1L MoS₂ with a top-layer S vacancy concentration of 1/16, etch step XeF2(g) → F (held as an anion, near the surface but with no covalent bond to it) + F (on 3 Mo) + Xe (near the surface, with no covalent bond to it) (XeF2 breaking its Xe-F bond), simulation box with 1.40 nm² in-plane area; HSE06-D3(BJ)//r2SCAN+rVV10 (remark: its electronic state is in doubt; its k-points omit Γ, so the gap may be too wide); calculated gap of the thin slab with its surface states (with the products adsorbed): 0.37 eV
TiN(001)/monoclinic HfO₂(010)/TiN(001) capacitor with excess oxygen (7.5 atoms/nm²), Ti atom (bonded to 4 N at 1.93 to 2.19 Å and 1 C at 2.08 Å; bonded to the added C; 0.3 Å into the electrode from the electrode's outer plane) at C on O's site (1.0 Å outside the electrode's outer plane) in a stack; r2SCAN ΔSCF (remark: atoms' shifts narrowly missed their lab check; one small model of the interface; includes a wider rearrangement of the stack; atoms move off their sites); core-level Ti 2p binding-energy shift (relative to the same atom without the defect): -0.45 eV
sapphire (aluminium oxide), Cuᵢ-Ca(Al) complex, charge +1, spin 1/2, about C1 symmetry, nucleus: Cu with 6 O at 1.86 to 2.03 Å and 2 Al at 2.23 to 2.27 Å, part of the defect and with the most spin; r2SCAN on HSE06 geometries (remark: not checked against measurements); quadrupole coupling eQVzz/h of ⁶³Cu: -104 MHz
diffusion of the pair of substitutional Cu and a vacancy on Ti sites along the Σ5 (210)[001] symmetric tilt grain boundary in rock-salt TiN; RPBE (remark: not checked against measurements); segregation energy from the same defect in bulk TiN (negative if bound): -1.17 eV